First-principles data

isolated Co atom dissolved interstitially in an amorphous Si-rich SiN:H dielectric (H atomic fraction 13%), average of the lowest-energy sites of the cells by HSE06 on r²SCAN geometries (remark: not checked against measurements; the glass is a bond-switching model; charge or spin leaves the guest in some cells; this method may prefer other sites; an electronic state is unsure; inside a band) → (3+/2+) CTL above the VBM -0.29 eV
a-In–Ga–Zn–O with cation ratio In:Ga:Zn = 4:1:1, In atom (bonded to 5 O at 2.08 to 2.27 Å), undefected host, quenched structure no. 5 by HSE06 on r²SCAN geometries (remark: such values missed their lab check, which had only other elements; a learned potential made the glass) → C_Q (e²qQ/h) of ¹¹⁵In -254 MHz
Hf_Si near the o-Hf₀.₅Zr₀.₅O₂(100)/a-SiO₂ interface, 5-coordinated site (all O) in amorphous SiO₂, 1.0 Å away from interface 2 by HSE06 (remark: one site in one model; a metastable level; involves a charge at which the stack's own anions bond to each other; this method missed its lab check) → defect charge transition energy (+2/+1) above the valence band edge of orthorhombic Hf₀.₅Zr₀.₅O₂ 2.13 eV, (+2/+1) transition level below the conduction band minimum of orthorhombic Hf₀.₅Zr₀.₅O₂ 3.44 eV, defect level (+2/+1) above EV of a-SiO₂ 2.61 eV, CTL (+2/+1) depth below the a-SiO₂ CBM 4.87 eV
diamond cubic Si (Fd-3m), Se on Si's site next to interstitial F, in its lowest form at each charge by HSE06 → lowest principal elastic dipole moment at charge 0 (positive sign: defect expands the lattice) 3.4 eV, median of the three elastic dipole tensor eigenvalues for the defect with charge 0 (positive when the crystal tends to expand) 4.4 eV, elastic dipole tensor, max. principal value (q = 0, > 0 for expansion) 19.3 eV
TiSi (Pnma, no. 62), vacancy–C defect pair (Vac_Ti–Cᵢ) by RPBE (remark: not checked against measurements; only metastable, as the same atoms are lower as a pair) → formation energy relative to the most stable C site in the extreme Ti-rich limit, where a native defect has zero formation energy 4.95 eV, formation energy relative to the most stable C site in the extreme Si-rich limit, where a native defect has zero formation energy 0.24 eV, defect formation energy relative to the lowest-energy C site, with chemical potentials halfway between their extremes 1.75 eV
monoclinic HfO2 (P21/c), C on O's site next to Lu on Hf's site, charge +3, on the O site with 3 Hf at 2.04 to 2.14 Å, atom: Lu with 6 O at 2.11 to 2.29 Å, part of the defect by HSE06 ΔSCF on r²SCAN geometries (remark: such values missed their lab check, which had only other elements) → Lu 4d core-level shift with respect to Lu_Hf in the -1 charge state 1.13 eV
trigonal α-quartz SiO₂ (0001), bare and siloxane-reconstructed, then loaded with HF at 4.9 per square nanometre, recoil ejection of Si(OH)2 from the surface, center-of-mass impulse on Si(OH)₂ along the outward normal, with its Si atom 1.32 Å below the highest atom and 2 Si-O bonds to the substrate, cell area 1.44 nm², T = 0 K by r²SCAN molecular dynamics (remark: not checked against measurements; may be off, as the trajectory didn't conserve energy well; the threshold for a recoil of one of its atoms alone could be quite different) → Eth for ejection of Si as SiO(OH)₂ 18.6 eV
ordered Mg₀.₅Zn₀.₅Se (P4̄m2, no. 115), Li interstitial, ordered alloy, elemental reference states for all atomic chemical potentials by rev-vdW-DF2 with HSE06 band edges (remark: a lower state may be missing; not checked against measurements) → midgap formation energy -1.15 eV, thermodynamically stable charge state at EF = E_VBM + Eg/2 1 e